First-principles data

With rev-vdW-DF2, we obtain for Al(C2H5)2 adsorbed on Al/Ru-terminated RuAl(110) a shortest Al-Ru distance (adsorbate Al, surface Ru) of 2.45 Å, a shortest bond from adsorbate Al to surface Al of 2.88 Å, a shortest C-Ru distance (adsorbate C, surface Ru) of 2.35 Å, a largest Al-C bond length inside the adsorbate of 2.20 Å and a maximum C-C bond length within the adsorbate of 1.54 Å.